First-principles data

Within finite-field PBEsol, those unreacted Si-H bonds that were held in place (9 per cell) around the step H* + H* → H2(g) (at two bonded surface atoms (Ge-H and Ge-H)) on (110)-oriented Si with H surface termination (lateral cell size 1.3 nm²) (remark: not checked against measurements; the product may have lower forms; each bond is taken as a local mode) is found to have a total IR intensity of their stretching modes after the reaction step (electric field normal to the surface) of 65 km/mol.